formula, space group, functional, remark, "energy of mixing ΔE_mix (reference states: Rb3ClBr2 and Rb3ClI2, both in space group Immm) [meV per atom]"
Rb6Cl2I3Br, C2, rev-vdW-DF2, doubtful: it includes the strain energy of another functional's geometry, 3.281